According to DFT (r2SCAN), an O atom (neighbours Zn at 1.95 Å (which has 4 O), In at 2.05 Å (5 O), In at 2.07 Å (5 O)) in a-InGaZnO4 (low density, 5.24 g/cc) (pristine, quenched model 1) (remark: not checked against measurements; a learned potential made the glass) has an O 1s binding energy shift without final-state effects, relative to the O average in the defect-free film of -0.47 eV.